A free-standing 1.95 nm thick (100) film of IrAl (Pm-3m) (13 atomic layers, both faces Al-terminated) was studied in PBEsol on rescaled r²SCAN geometries (remark: this method missed its lab check on elements' work functions; the relaxation wasn't fully converged), where its electron work function equals 4.33 eV.
a coherent epitaxial Rh film on Ag(110) (2 monolayers) was studied in r²SCAN+rVV10, where its E<sub>vac</sub> − E<sub>F</sub> equals 4.89 eV, its minimum interatomic distance between the first monolayer and substrate Ag equals 2.97 angstrom, its first-layer Bader charge per atom equals -0.07 e, its abs(μ<sub>spin</sub>) per atom (Hirshfeld, top layer) equals 1.16 μB and its surface d-band center vs. E<sub>F</sub>, top layer equals -1.52 eV.
Within r2SCAN, a free-standing (001) nanofilm (thickness 0.64 nm) of Si<sub>2</sub>Ti (Fddd) (with a the shortest axis and c the longest, 3 atomic layers, with 5.1 H atoms/nm² adsorbed in an ordered layer on the top face) (remark: this method missed its lab check on elements' work functions) is found to have a mean work function φ (upper and lower surfaces) of 3.98 eV.
Within rev-vdW-DF2, OH adsorbed on Al/Co-terminated CoAl(110) (0.91 nm² cell) (remark: the surface itself rearranges) is found to have a work function Φ at 17.6 nm⁻² of 2.90 eV and a mean net charge per adsorbate from Bader analysis, coverage 17.6 per nm² of -0.83 e.
Within rev-vdW-DF2, an adlayer of atomic O on W(110) (1.14 nm² cell) is found to have a work function Φ at 0.9 nm⁻² of 5.04 eV, a mean net charge per adsorbate from Bader analysis, coverage 0.9 per nm² of -1.12 e, a work function Φ at 2.6 nm⁻² of 5.02 eV, a mean net charge per adsorbate from Bader analysis, coverage 2.6 per nm² of -1.13 e, a work function Φ at 5.3 nm⁻² of 5.16 eV and a mean net charge per adsorbate from Bader analysis, coverage 5.3 per nm² of -1.10 e.
cyclopentadienyl adsorbates on iridium (111) (1.61 nm² cell) was studied in rev-vdW-DF2 (remark: at best metastable in rev-vdW-DF2; a forced packing, past saturation), where its work function Φ at 5.0 nm⁻² equals 4.11 eV and its mean net charge per adsorbate from Bader analysis, coverage 5.0 per nm² equals -0.24 e.
Within RPBE//r²SCAN+rVV10, H-covered Al(100) at a coverage of 18.9 H atoms/nm², starting from the clean surface (1.27 nm² cell) (remark: r2SCAN+rVV10 missed its lab check on level shifts) is found to have a φ of 4.09 eV and a modification-induced work function change, ΔΦ of -0.15 eV.
Within r²SCAN+rVV10, pseudomorphic Os on Ir(111) (3 monolayers) is found to have an E<sub>vac</sub> − E<sub>F</sub> of 5.45 eV, a minimum interatomic distance between the first monolayer and substrate Ir of 2.70 angstrom, a first-layer Bader charge per atom of 0.07 e, an abs(μ<sub>spin</sub>) per atom (Hirshfeld, top layer) of 0.00 μB and a surface d-band center vs. E<sub>F</sub>, top layer of -1.75 eV.
Within rev-vdW-DF2, an adlayer of NH on Al-terminated γ-TiAl(110) (1.37 nm² cell) (remark: the surface itself rearranges; may be far too high, as forms that rebuild the surface were set aside) is found to have a work function Φ at 15.3 nm⁻² of 3.63 eV.
Within r²SCAN+rVV10, a coherent epitaxial Rh film on Re(0001) (3 monolayers) is found to have an E<sub>vac</sub> − E<sub>F</sub> of 5.18 eV, a minimum interatomic distance between the first monolayer and substrate Re of 2.65 angstrom, a first-layer Bader charge per atom of -0.17 e, an abs(μ<sub>spin</sub>) per atom (Hirshfeld, top layer) of 0.16 μB and a surface d-band center vs. E<sub>F</sub>, top layer of -1.82 eV.
Within rev-vdW-DF2, an adlayer of OH on Co/Si-terminated CoSi2(110) (1.21 nm² cell) is found to have a work function Φ at 13.2 nm⁻² of 4.01 eV and a mean net charge per adsorbate from Bader analysis, coverage 13.2 per nm² of -0.76 e.
Within r²SCAN+rVV10, a coherent epitaxial Co film on Rh(100) (2 monolayers) is found to have an E<sub>vac</sub> − E<sub>F</sub> of 4.20 eV, a minimum interatomic distance between the first monolayer and substrate Rh of 2.58 angstrom, a first-layer Bader charge per atom of 0.14 e, an abs(μ<sub>spin</sub>) per atom (Hirshfeld, top layer) of 2.03 μB and a surface d-band center vs. E<sub>F</sub>, top layer of -1.64 eV.
Within r²SCAN+rVV10, a coherent epitaxial V film on Nb(100) (2 monolayers) is found to have an E<sub>vac</sub> − E<sub>F</sub> of 3.82 eV, a minimum interatomic distance between the first monolayer and substrate Nb of 2.79 angstrom, a first-layer Bader charge per atom of 0.11 e, an abs(μ<sub>spin</sub>) per atom (Hirshfeld, top layer) of 2.12 μB and a surface d-band center vs. E<sub>F</sub>, top layer of 0.98 eV.
Within rev-vdW-DF2, SiH* on Si-terminated tetragonal MoSi<sub>2</sub>(112) (1.24 nm² cell) (remark: the surface itself rearranges; at best metastable in rev-vdW-DF2) is found to have a work function Φ at 12.1 nm⁻² of 4.52 eV, a mean net charge per adsorbate from Bader analysis, coverage 12.1 per nm² of -0.02 e, a work function Φ at 12.9 nm⁻² of 4.47 eV and a mean net charge per adsorbate from Bader analysis, coverage 12.9 per nm² of -0.02 e.
A free-standing 0.64 nm thick (10-10) film of Co (P63/mmc) (6 atomic layers, both faces Co-terminated and cut 0.71 Å above the next layer) was studied in PBEsol (remark: this method missed its lab check on elements' work functions), where its electron work function equals 4.84 eV.
C<sub>2</sub>H<sub>5</sub> on Ru(0001) (1.02 nm² cell) was studied in rev-vdW-DF2, where its work function Φ at 7.9 nm⁻² equals 3.82 eV, its mean net charge per adsorbate from Bader analysis, coverage 7.9 per nm² equals -0.27 e, its work function Φ at 8.8 nm⁻² equals 3.85 eV and its mean net charge per adsorbate from Bader analysis, coverage 8.8 per nm² equals -0.27 e.
Within r²SCAN+rVV10, a full inhibitor layer of ethanol (bound by EtOH → C2H5O* + ½ H2) on bare Mo(110) surface (1.54 nm² cell, 5.9 molecules per nm²) is found to have an E<sub>vac</sub> − E<sub>F</sub> of 2.32 eV.
the CH<sub>3</sub>* adlayer on β-Mo<sub>2</sub>N(001) (Mo/N termination) (1.08 nm² cell) was studied in rev-vdW-DF2, where its work function Φ at 0.9 nm⁻² equals 4.05 eV, its mean net charge per adsorbate from Bader analysis, coverage 0.9 per nm² equals -0.45 e, its work function Φ at 2.8 nm⁻² equals 3.96 eV, its mean net charge per adsorbate from Bader analysis, coverage 2.8 per nm² equals -0.45 e, its work function Φ at 4.6 nm⁻² equals 3.77 eV and its mean net charge per adsorbate from Bader analysis, coverage 4.6 per nm² equals -0.45 e.
CHC on Cu(111) (0.9 nm² cell) was studied in rev-vdW-DF2, where its work function Φ at 6.7 nm⁻² equals 3.62 eV, its mean net charge per adsorbate from Bader analysis, coverage 6.7 per nm² equals -0.50 e, its work function Φ at 7.8 nm⁻² equals 3.39 eV, its mean net charge per adsorbate from Bader analysis, coverage 7.8 per nm² equals -0.48 e, its work function Φ at 8.9 nm⁻² equals 3.20 eV and its mean net charge per adsorbate from Bader analysis, coverage 8.9 per nm² equals -0.47 e.
a coherent epitaxial Ag film on Al(110) (3 monolayers) was studied in r²SCAN+rVV10, where its E<sub>vac</sub> − E<sub>F</sub> equals 4.30 eV, its minimum interatomic distance between the first monolayer and substrate Al equals 2.76 angstrom, its abs(μ<sub>spin</sub>) per atom (Hirshfeld, top layer) equals 0.00 μB and its surface d-band center vs. E<sub>F</sub>, top layer equals -4.29 eV.
one Al atom adsorbed on freestanding graphene with an SW defect (where it lands, in a periodic sheet of 72 atoms) was studied in r²SCAN+rVV10, where its φ on the metal-atom side equals 4.21 eV.
Within PBEsol on rescaled r²SCAN geometries, a free-standing (110) nanofilm (thickness 1.35 nm) of Rh (Fm-3m) (10 atomic layers) (remark: this method missed its lab check on elements' work functions) is found to have an electron work function of 4.80 eV.
Within rev-vdW-DF2, CN adsorbed on Hf/N-terminated HfN(100) (1.03 nm² cell) (remark: lies above a mixture of thinner and denser layers in rev-vdW-DF2) is found to have a work function Φ at 9.7 nm⁻² of 7.24 eV and a mean net charge per adsorbate from Bader analysis, coverage 9.7 per nm² of -0.65 e.
Within rev-vdW-DF2, the Cl* adlayer on Si-terminated ZrSi<sub>2</sub>(021) (cell axes c < a < b) (0.92 nm² cell) (remark: the surface itself rearranges; at best metastable in rev-vdW-DF2; may be far too high, as forms that rebuild the surface were set aside) is found to have a work function Φ at 12.0 nm⁻² of 5.13 eV and a mean net charge per adsorbate from Bader analysis, coverage 12.0 per nm² of -0.69 e.
a coherent epitaxial W film on Rh(110) (2 monolayers) was studied in r²SCAN+rVV10 (remark: the slab's magnetism may be an artefact), where its E<sub>vac</sub> − E<sub>F</sub> equals 4.48 eV, its minimum interatomic distance between the first monolayer and substrate Rh equals 2.66 angstrom, its first-layer Bader charge per atom equals 0.52 e, its abs(μ<sub>spin</sub>) per atom (Hirshfeld, top layer) equals 0.14 μB and its surface d-band center vs. E<sub>F</sub>, top layer equals 0.06 eV.
pseudomorphic Nb on Pt(111) (1 monolayer) was studied in r²SCAN+rVV10 (remark: the slab's magnetism may be an artefact), where its E<sub>vac</sub> − E<sub>F</sub> equals 4.98 eV, its minimum interatomic distance between the first monolayer and substrate Pt equals 2.74 angstrom, its first-layer Bader charge per atom equals 0.47 e, its abs(μ<sub>spin</sub>) per atom (Hirshfeld, top layer) equals 0.25 μB and its surface d-band center vs. E<sub>F</sub>, top layer equals 0.72 eV.
a coherent epitaxial Pd film on Mo(110) (2 monolayers) was studied in r²SCAN+rVV10, where its E<sub>vac</sub> − E<sub>F</sub> equals 5.29 eV, its minimum interatomic distance between the first monolayer and substrate Mo equals 2.67 angstrom, its first-layer Bader charge per atom equals -0.26 e, its abs(μ<sub>spin</sub>) per atom (Hirshfeld, top layer) equals 0.00 μB and its surface d-band center vs. E<sub>F</sub>, top layer equals -1.66 eV.
Within RPBE on rescaled r²SCAN geometries, a free-standing (0001) nanofilm (thickness 1.88 nm) of NTa (P-6m2) (13 atomic layers, both faces Ta-terminated) (remark: this method missed its lab check on elements' work functions) is found to have an electron work function of 4.95 eV.
Within rev-vdW-DF2, Si-terminated NbSi<sub>2</sub>(10-12) with an adlayer of Nb atoms (1.53 nm² cell) (remark: the surface itself rearranges; at best metastable in rev-vdW-DF2; lies above a mixture of thinner and denser layers in rev-vdW-DF2; may be far too high, as forms that rebuild the surface were set aside) is found to have a work function Φ at 11.7 nm⁻² of 3.92 eV and a mean net charge per adsorbate from Bader analysis, coverage 11.7 per nm² of 0.31 e.
an adsorbed layer of C<sub>2</sub>H<sub>5</sub> on Al-terminated Al<sub>3</sub>Ti(110) (1.4 nm² cell) was studied in rev-vdW-DF2, where its work function Φ at 0.7 nm⁻² equals 4.35 eV, its mean net charge per adsorbate from Bader analysis, coverage 0.7 per nm² equals -0.70 e, its work function Φ at 2.9 nm⁻² equals 4.41 eV, its mean net charge per adsorbate from Bader analysis, coverage 2.9 per nm² equals -0.68 e, its work function Φ at 4.3 nm⁻² equals 4.42 eV and its mean net charge per adsorbate from Bader analysis, coverage 4.3 per nm² equals -0.68 e.
Within rev-vdW-DF2, the NO adsorbate layer on the Si termination of TiSi(210) (axis convention b < c < a) (0.97 nm² cell) (remark: the surface itself rearranges; at best metastable in rev-vdW-DF2; lies above a mixture of thinner and denser layers in rev-vdW-DF2) is found to have a work function Φ at 8.2 nm⁻² of 5.92 eV, a mean net charge per adsorbate from Bader analysis, coverage 8.2 per nm² of -1.71 e, a work function Φ at 10.3 nm⁻² of 6.01 eV and a mean net charge per adsorbate from Bader analysis, coverage 10.3 per nm² of -1.52 e.
Within r²SCAN+rVV10, a coherent epitaxial Ru film on Ni(111) (3 monolayers) is found to have an E<sub>vac</sub> − E<sub>F</sub> of 5.35 eV, a minimum interatomic distance between the first monolayer and substrate Ni of 2.59 angstrom, a first-layer Bader charge per atom of -0.02 e, an abs(μ<sub>spin</sub>) per atom (Hirshfeld, top layer) of 0.05 μB and a surface d-band center vs. E<sub>F</sub>, top layer of -1.95 eV.